First-principles data

## clean (110) surface of NiAl, surface Al atom (bonded to 6 Ni and 4 Al, and to C of the adsorbate; level with the adsorbate-free surface's top heavy atom) beside intact adsorbed CH2, adsorbed at an areal density of 1.08/nm²
r²SCAN ΔSCF on r²SCAN+rVV10 geometries results
remark: its lab check passed, but had no case like this
core-level Al 2p3/2 binding-energy shift (relative to the substrate's own line): 0.34 eV
initial-state part of the Al 2p3/2 shift (relative to the substrate's own line): 0.39 eV
final-state (screening) part of the Al 2p3/2 shift (relative to the substrate's own line): -0.05 eV

## non-crystalline Al<sub>2</sub>O<sub>3</sub> carrying 7.2 OH per nm² of surface, Al atom (in C2H6Al; bonded to 2 C, and to 2 O of the surface) of reacted AlMe3 (split into C2H6Al (on O) and CH3 (on Al)), adsorbed at an areal density of 0.90/nm²
r²SCAN ΔSCF on r²SCAN+rVV10 geometries results
remark: its lab check passed, but had no case like this; one small patch, and a learned potential made the glass; the surface is metastable, as it has a lower form; other products may be lower
core-level Al 2p3/2 binding-energy shift (relative to the substrate's own line): -0.85 eV
initial-state part of the Al 2p3/2 shift (relative to the substrate's own line): -0.93 eV
final-state (screening) part of the Al 2p3/2 shift (relative to the substrate's own line): 0.08 eV

## clean (110) surface of RuAl, surface Al atom (bonded to 6 Ru and 3 Al, and to Cl of the adsorbate; level with the adsorbate-free surface's top heavy atom) beside reacted SiMe3Cl (split into C2H6Si (on Ru), CH3 (on Ru) and Cl (on Al and Ru)), adsorbed at an areal density of 1.00/nm²
PBEsol ΔSCF on r²SCAN+rVV10 geometries results
remark: its lab check passed, but had no case like this; other products may be lower
core-level Al 2p3/2 binding-energy shift (relative to the substrate's own line): 0.61 eV

## AlN(0001) with 75% NH<sub>2</sub> and 25% NH<sub>3</sub> on the top-layer Al sites, Al atom (bonded to 2 C and Cl, and to N of the surface) of intact adsorbed AlMe2Cl, adsorbed at an areal density of 1.00/nm²
PBEsol ΔSCF on r²SCAN+rVV10 geometries results
remark: not checked against measurements; the slab has an unscreened polarization field
core-level Al 2p3/2 binding-energy shift (relative to Al bonded to 2 C and Cl in gaseous AlMe2Cl): -3.38 eV

## fluorine-terminated (101) surface of α-cristobalite SiO<sub>2</sub> with 4.9 F atoms/nm², Al atom (bonded to 2 C and Cl, and to F of the surface) of intact adsorbed AlMe2Cl, adsorbed at an areal density of 0.61/nm²
PBEsol ΔSCF on r²SCAN+rVV10 geometries results
remark: not checked against measurements
core-level Al 2p3/2 binding-energy shift (relative to Al bonded to 2 C and Cl in gaseous AlMe2Cl): -0.83 eV